When the (100) surface of Rh2Sb (space group Pnma) (11.4 Å film) is calculated with r2SCAN+D3(BJ)-ATM, the mean density of states in a window of roughly ±0.4 eV centred on E_F is 0.782 states/eV per atom. We ran r2SCAN+SOC on Mo replacing Ta in TaNb₂W₅ intermetallic (space group #139) (on 1 of 4 sublattice sites) and found that its mean density of states in a window of roughly ±0.4 eV centred on E_F is 0.469 states/eV per atom. When Ca2IrRhO6 (space group C2/m) is calculated with r2SCAN-L, the mean density of states in a window of roughly ±0.4 eV centred on E_F is 0.580 states/eV per atom and the largest local spin magnetic moment μ_spin is 0.000 μB. When the tin germanide SnGe₇ (space group #6) is calculated with PBEsol, the mean density of states in a window of roughly ±0.4 eV centred on E_F is 0.077 states/eV per atom. When neutral interstitial Nb in niobium telluride NbTe₅ (space group #63) (cell size N_atoms = 36) is calculated with rVV10, the mean density of states in a window of roughly ±0.4 eV centred on E_F is 0.476 states/eV per atom. We ran rVV10 on SnPt₂S₂Se₄ (space group #156) and found that its mean density of states in a window of roughly ±0.4 eV centred on E_F is 0.194 states/eV per atom. When neutral antisite W on the S sublattice (site 5 of 6) in TaWS₃Te (space group #1) (cell size N_atoms = 24) is calculated with HISS, the mean density of states in a window of roughly ±0.4 eV centred on E_F is 0.228 states/eV per atom. When Cs₃RbIr₂Cl₂Br₁₀ (space group #25) is calculated with r2SCAN, the mean density of states in a window of roughly ±0.4 eV centred on E_F is 0.535 states/eV per atom, the spin polarization around the Fermi energy is -52.32 %, the largest local spin magnetic moment μ_spin is 0.634 μB and the Cs₂IrClBr₅–Rb₂IrClBr₅ mixing energy (I4mm endmembers as reference) is -0.238 meV per atom. When Pb₂Sn₄ZnHgSe₈ (space group #12) is calculated with r2SCAN, the mean density of states in a window of roughly ±0.4 eV centred on E_F is 0.204 states/eV per atom. When W substituting for Zr in ZrNbSi2As2 (space group P4mm) (1 in 4) is calculated with HSEsol, the mean density of states in a window of roughly ±0.4 eV centred on E_F is 0.213 states/eV per atom. When Fe13InGa2 (space group Amm2) is calculated with r2SCAN, the mean density of states in a window of roughly ±0.4 eV centred on E_F is 0.527 states/eV per atom, the spin polarization around the Fermi energy is -42.01 %, the largest local spin magnetic moment μ_spin is 2.764 μB and the Fe₁₃Ga₃–Fe₁₃In₃ mixing energy (Amm2 endmembers as reference) is 16.14 meV per atom. When Ca substituting for Y (17-fold site) in YSi3 (space group I4/mmm) (1 in 8) is calculated with HSEsol, the mean density of states in a window of roughly ±0.4 eV centred on E_F is 0.279 states/eV per atom. We ran PBEsol on the lanthanum oxide La₃O₈ (space group #162) and found that its mean density of states in a window of roughly ±0.4 eV centred on E_F is 1.629 states/eV per atom. We ran r2SCAN on W replacing Ca in CaMgY₂ intermetallic (space group #99) (on 1 of 8 sublattice sites) and found that its mean density of states in a window of roughly ±0.4 eV centred on E_F is 1.145 states/eV per atom. We ran LDA on a neutral vacancy on the Ag sublattice in MgYAgCu intermetallic (space group #216) (cell size N_atoms = 32) and found that its mean density of states in a window of roughly ±0.4 eV centred on E_F is 0.677 states/eV per atom. When Pb substituting for Co in C15 TiCo2 (space group Fd-3m) (1 in 16) is calculated with r2SCAN+rVV10 (remark: doubtful: the cells may be in different spin or electronic states, so their differences needn't come from the stated change), the mean density of states in a window of roughly ±0.4 eV centred on E_F is 1.070 states/eV per atom. When a neutral vacancy on the Ag sublattice in silver oxide Ag₃O (space group #162) (cell size N_atoms = 24) is calculated with PBEsol, the mean density of states in a window of roughly ±0.4 eV centred on E_F is 0.358 states/eV per atom. When Ag substituting for Pd in Pd2AuZn3 (space group P4/mmm) (12.5% Ag) is calculated with PBEsol, the mean density of states in a window of roughly ±0.4 eV centred on E_F is 0.309 states/eV per atom. When Ti₂Pt₉In intermetallic (space group #123) is calculated with v2-sregTM, the mean density of states in a window of roughly ±0.4 eV centred on E_F is 0.414 states/eV per atom. When Mn replacing Ga in CrPt₆Ga intermetallic (space group #123) (on 1 of 4 sublattice sites) is calculated with r2SCAN, the mean density of states in a window of roughly ±0.4 eV centred on E_F is 0.899 states/eV per atom, the spin polarization around the Fermi energy is 37.84 %, the net μ_spin per cell is 16.55 μB and the largest local spin magnetic moment μ_spin is 4.193 μB. When W replacing Sc in Sc₃RuAl₃Sn₂ intermetallic (space group #189) (on 1 of 9 sublattice sites) is calculated with OFR2, the mean density of states in a window of roughly ±0.4 eV centred on E_F is 0.334 states/eV per atom. We ran HSE06 on a neutral Rh-on-Ru antisite (site 1 of 3) in Y4Ru3Rh (space group P4/mmm) (32-atom cell) and found that its mean density of states in a window of roughly ±0.4 eV centred on E_F is 0.455 states/eV per atom. When In replacing Fe (next to 4 Fe and 4 Ge) in D03 Fe₃Ge (dopant: In, 8.33%) is calculated with optPBE-vdW, the mean density of states in a window of roughly ±0.4 eV centred on E_F is 0.798 states/eV per atom, the spin polarization around the Fermi energy is -9.84 %, the net μ_spin per cell is 20.57 μB and the largest local spin magnetic moment μ_spin is 2.424 μB. When Sc₄SSe₅ (space group #12) is calculated with BEEF-vdW (remark: doubtful: the average over energy may be far from the value at the Fermi level itself, and can even change the other way), the mean density of states in a window of roughly ±0.4 eV centred on E_F is 0.149 states/eV per atom.